Q: What does r2SCAN meta-GGA give for γ-brass Zn8Ag5?
A: The bare Drude plasma energy is 5.99 eV, the lowest bulk plasmon energy is 9.60 eV, the −ε′/ε″ (633 nm) is 0.60, the absorptance averaged over the solar spectrum in the opaque limit is 26 %, the light transmittance τv of a 10 nm layer is 13 % and the ⟨ε2^inter⟩ (800–2500 nm) is 48.

Q: What does r2SCAN meta-GGA give for hexagonal Ti2SiN [P63/mmc, No. 194]?
A: The ⟨ε2^inter⟩ (800–2500 nm) is 33.